Calculated properties

Formula, Symmetry, Case, Functional, Remark, Result
KNbS3, #160, -, MACE-MPA-0 (machine-learned potential), -, formation energy -0.95 eV per atom
SiSn, #160, -, PBEsol, -, density of states within about 0.2 eV of the Fermi level 0.134 states/eV per atom
Sn2S3Se, #156, -, PBE+D3(BJ), -, volume 23.3 Å³ per atom
PbCdI4, #10, -, PBE, doubtful: it includes the strain energy of another functional's geometry, formation energy -0.74 eV per atom
InGaNAs, Pmm2, "-3% biaxial strain in the (100) plane, other dimensions held", PBEsol, -, mean distance to the nearest neighbour 2.136 Å; shortest distance from N to its first shell of neighbours 2.013 Å; longest distance from N to its first shell of neighbours 2.170 Å
MgGeTi2O6, #146, -3% (11-20) biaxial strain, SevenNet-0+D3(BJ) (machine-learned potential), -, volume 10.7 Å³ per atom
HfO2 (hafnia), #154, -, r2SCAN, -, energy relative to the rutile structure 377.8 meV/atom
K6TiVO7, #7, -, PBE+U, -, lattice constant a 6.650 Å; lattice constant b 9.291 Å; lattice constant c 11.50 Å; β of the conventional cell 123.5 °
Pt4GeSi, C2/m, -, r2SCAN, -, density of states within about 0.2 eV of the Fermi level 0.237 states/eV per atom
Eu2MgO3, Immm, -1.6% biaxial strain in the (010) plane, PBEsol, -, "density of states within about 0.2 eV of the Fermi level 0.553 states/eV per atom; spin polarisation near the Fermi level 89.82 %; largest spin moment on one atom 6.589 μB; energy relative to the unstrained cell 6.565 meV/atom; mean in-plane stress, positive in tension -4.776 GPa"
Al3AsSb2, P3m1, -2% biaxial strain in the (10-10) plane, revTPSS, -, volume 26.6 Å³ per atom
Ta2NbSi6, #21, under 7.5 GPa, r2SCAN, -, computed band gap 0.00 eV
Mn3ZnF8, P-42m, +2.4% uniaxial strain along [001], PBEsol, -, net magnetic moment 0.42 μB per atom
Ni4As3Bi, #25, -, r2SCAN, doubtful: it includes the strain energy of another functional's geometry, formation energy -0.18 eV per atom
Cs2SnCoO3, #62, -, PBE+U, -, "computed gap between filled and empty bands at the mesh's k-points, which can be wider than the band gap (0 if under 0.1 eV) 2.12 eV"
Cr3Si-type Ti3Hg, -, -, PBE, -, density of states within about 0.2 eV of the Fermi level 0.874 states/eV per atom
RuNbO4, #65, -, r2SCAN, -, net magnetic moment 0.21 μB per atom
AgIn, #227, -, LDA (VWN), -, density of states within about 0.2 eV of the Fermi level 0.381 states/eV per atom; mean Fermi velocity 11.21 10⁵ m/s
Bi2WO6 (BWO), #64, -, r2SCAN, -, computed smallest direct gap 1.208 eV
Hf2TiO6, #164, under 20 GPa, LDA (VWN), -, computed smallest direct gap 2.091 eV
Pb3Sn2O7, #139, under 15 GPa, PBEsol, -, volume 13.2 Å³ per atom
PbB2GeO6, #148, -, PBEsol, -, density 5.986 g/cm³; mean distance to the nearest neighbour 1.549 Å; lattice constant a 4.804 Å; lattice constant c 16.55 Å; mean distance from the Ge site to its 6 nearest neighbours 1.896 Å
CdZn9, #38, -1.5% (001) biaxial strain, r2SCAN, -, lattice constant a 4.378 Å; lattice constant b 2.735 Å; lattice constant c 25.02 Å; density 7.769 g/cm³; mean distance to the nearest neighbour 2.686 Å; shortest distance from Zn to its first shell of neighbours 2.674 Å
SnSrTiZrO6, #216, -, SevenNet-l3i5 (machine-learned potential), -, volume 13.5 Å³ per atom
Na4BaN2, I41/amd, -, PBE, -, volume 22.4 Å³ per atom
Pt2ZnAg, #123, -2% (001) biaxial strain, MACE-MPA-0 (machine-learned potential), without LO-TO splitting, highest zone-center phonon frequency 181 cm⁻¹
InGaS2, P-6m2, -, PBE+D3(BJ), -, volume 23.8 Å³ per atom
Sn3Se5S, -, "freestanding sheet, in-plane εxx = εyy = -1%", LAK, doubtful, electron affinity 5.10 eV
NaO, Immm, -1.2% biaxial strain in the (010) plane, r²SCAN+D3(BJ), -, "hole mass (harmonic mean over directions) 2.725 m_e; energy relative to the unstrained cell 1.352 meV/atom; mean in-plane stress, positive in tension -1.345 GPa"
hafnon (hafnium orthosilicate), -, -, PBEsol, -, hole mass (harmonic mean over directions) 2.401 m_e
Eu2Pt2In, C2/c, -, PBE+U, -, largest spin moment on one atom 6.740 μB
BiSbSeTe2, C2/m, -0.8% biaxial strain in the (100) plane, rev-vdW-DF2, doubtful: the gap is so narrow that the bands may be crossed or inverted, computed band gap 0.03 eV